First-principles data

We ran a learned potential, on slabs that it relaxed and DFT didn't on SnHgNa2S4 [I-4, No. 82] (face: (0 0 1)) and found that its area-weighted surface energy of the Wulff shape (MLIP-relaxed slabs, no DFT relaxation) is 0.45 J m⁻², its area fraction of the dominant facet family in the Wulff shape (MLIP-relaxed slabs, no DFT relaxation) is 38 %, its flatness of the Wulff polyhedron based on surface slabs relaxed only with a machine-learned force field is 1, its equilibrium morphology elongation (slabs optimised with an ML potential, not with DFT) is 1.02, its equilibrium morphology sphericity (slabs optimised by ML potential, not by DFT) is 0.96 and its relative area of the {001} form in the equilibrium morphology (slabs optimised with a machine-learning force field, not by DFT) is 9 %. When lithium zirconium phosphate (LiZr2(PO4)3) [P2_1/c, No. 14] is calculated with a learned potential, on slabs that it relaxed and DFT didn't, the area-weighted surface energy of the Wulff shape (MLIP-relaxed slabs, no DFT relaxation) is 1.19 J m⁻², the area fraction of the dominant facet family in the Wulff shape (MLIP-relaxed slabs, no DFT relaxation) is 30 %, the flatness of the Wulff polyhedron based on surface slabs relaxed only with a machine-learned force field is 1.47, the equilibrium morphology elongation (slabs optimised with an ML potential, not with DFT) is 1.07 and the equilibrium morphology sphericity (slabs optimised by ML potential, not by DFT) is 0.90. We ran a learned potential, on slabs that it relaxed and DFT didn't on Ag2Ba2Te3 [C2/m, No. 12] and found that its area-weighted surface energy of the Wulff shape (MLIP-relaxed slabs, no DFT relaxation) is 0.42 J m⁻², its area fraction of the dominant facet family in the Wulff shape (MLIP-relaxed slabs, no DFT relaxation) is 31 %, its flatness of the Wulff polyhedron based on surface slabs relaxed only with a machine-learned force field is 1.08, its equilibrium morphology elongation (slabs optimised with an ML potential, not with DFT) is 1.12 and its equilibrium morphology sphericity (slabs optimised by ML potential, not by DFT) is 0.899. When Ti5Sb3 [Pnma] is calculated with a learned potential, on slabs that it relaxed and DFT didn't, the area-weighted surface energy of the Wulff shape (MLIP-relaxed slabs, no DFT relaxation) is 1.435 J m⁻², the area fraction of the dominant facet family in the Wulff shape (MLIP-relaxed slabs, no DFT relaxation) is 25 %, the flatness of the Wulff polyhedron based on surface slabs relaxed only with a machine-learned force field is 1.13, the equilibrium morphology elongation (slabs optimised with an ML potential, not with DFT) is 1.05 and the equilibrium morphology sphericity (slabs optimised by ML potential, not by DFT) is 0.95. We ran a learned potential, on slabs that it relaxed and DFT didn't on Ru2DyP2 [I4/mmm, No. 139] and found that its area-weighted surface energy of the Wulff shape (MLIP-relaxed slabs, no DFT relaxation) is 1.94 J m⁻², its area fraction of the dominant facet family in the Wulff shape (MLIP-relaxed slabs, no DFT relaxation) is 29 %, its flatness of the Wulff polyhedron based on surface slabs relaxed only with a machine-learned force field is 1.424, its equilibrium morphology elongation (slabs optimised with an ML potential, not with DFT) is 1 and its equilibrium morphology sphericity (slabs optimised by ML potential, not by DFT) is 0.94. When La5BaSe8 [I-4, No. 82] (face: (0 0 1)) is calculated with a learned potential, on slabs that it relaxed and DFT didn't, the area-weighted surface energy of the Wulff shape (MLIP-relaxed slabs, no DFT relaxation) is 0.82 J m⁻², the area fraction of the dominant facet family in the Wulff shape (MLIP-relaxed slabs, no DFT relaxation) is 14 %, the flatness of the Wulff polyhedron based on surface slabs relaxed only with a machine-learned force field is 1, the equilibrium morphology elongation (slabs optimised with an ML potential, not with DFT) is 1.01, the equilibrium morphology sphericity (slabs optimised by ML potential, not by DFT) is 0.98 and the relative area of the {001} form in the equilibrium morphology (slabs optimised with a machine-learning force field, not by DFT) is 5.4 %. We ran a learned potential, on slabs that it relaxed and DFT didn't on HgMgLa [P-62m, No. 189] and found that its area-weighted surface energy of the Wulff shape (MLIP-relaxed slabs, no DFT relaxation) is 1.06 J m⁻², its area fraction of the dominant facet family in the Wulff shape (MLIP-relaxed slabs, no DFT relaxation) is 40 %, its flatness of the Wulff polyhedron based on surface slabs relaxed only with a machine-learned force field is 1, its equilibrium morphology elongation (slabs optimised with an ML potential, not with DFT) is 1.03 and its equilibrium morphology sphericity (slabs optimised by ML potential, not by DFT) is 0.97. When wolframite nickel tungstate is calculated with a learned potential, on slabs that it relaxed and DFT didn't, the area-weighted surface energy of the Wulff shape (MLIP-relaxed slabs, no DFT relaxation) is 1.05 J m⁻², the area fraction of the dominant facet family in the Wulff shape (MLIP-relaxed slabs, no DFT relaxation) is 29 %, the flatness of the Wulff polyhedron based on surface slabs relaxed only with a machine-learned force field is 1.22, the equilibrium morphology elongation (slabs optimised with an ML potential, not with DFT) is 1.124 and the equilibrium morphology sphericity (slabs optimised by ML potential, not by DFT) is 0.92. We ran a learned potential, on slabs that it relaxed and DFT didn't on sodium indium tungstate (NaInW2O8) [P2/c, No. 13] and found that its area-weighted surface energy of the Wulff shape (MLIP-relaxed slabs, no DFT relaxation) is 0.74 J m⁻², its area fraction of the dominant facet family in the Wulff shape (MLIP-relaxed slabs, no DFT relaxation) is 24 %, its flatness of the Wulff polyhedron based on surface slabs relaxed only with a machine-learned force field is 1.15, its equilibrium morphology elongation (slabs optimised with an ML potential, not with DFT) is 1.368 and its equilibrium morphology sphericity (slabs optimised by ML potential, not by DFT) is 0.91. When InGa3N4 [Cm] is calculated with a learned potential, on slabs that it relaxed and DFT didn't, the area-weighted surface energy of the Wulff shape (MLIP-relaxed slabs, no DFT relaxation) is 2.10 J m⁻², the area fraction of the dominant facet family in the Wulff shape (MLIP-relaxed slabs, no DFT relaxation) is 29 %, the flatness of the Wulff polyhedron based on surface slabs relaxed only with a machine-learned force field is 1.06, the equilibrium morphology elongation (slabs optimised with an ML potential, not with DFT) is 1.28 and the equilibrium morphology sphericity (slabs optimised by ML potential, not by DFT) is 0.92. We ran a learned potential, on slabs that it relaxed and DFT didn't on ZnBa2Sb2 [Ibam, No. 72] and found that its area-weighted surface energy of the Wulff shape (MLIP-relaxed slabs, no DFT relaxation) is 0.54 J m⁻², its area fraction of the dominant facet family in the Wulff shape (MLIP-relaxed slabs, no DFT relaxation) is 32 %, its flatness of the Wulff polyhedron based on surface slabs relaxed only with a machine-learned force field is 1.25, its equilibrium morphology elongation (slabs optimised with an ML potential, not with DFT) is 1.16 and its equilibrium morphology sphericity (slabs optimised by ML potential, not by DFT) is 0.90. We ran a learned potential, on slabs that it relaxed and DFT didn't on Y3AsTe2 [C2/m, No. 12] (face: (0 0 1)) and found that its area-weighted surface energy of the Wulff shape (MLIP-relaxed slabs, no DFT relaxation) is 0.70 J m⁻², its area fraction of the dominant facet family in the Wulff shape (MLIP-relaxed slabs, no DFT relaxation) is 66 %, its flatness of the Wulff polyhedron based on surface slabs relaxed only with a machine-learned force field is 1, its equilibrium morphology elongation (slabs optimised with an ML potential, not with DFT) is 1.02, its equilibrium morphology sphericity (slabs optimised by ML potential, not by DFT) is 0.81 and its relative area of the {001} form in the equilibrium morphology (slabs optimised with a machine-learning force field, not by DFT) is 1 %.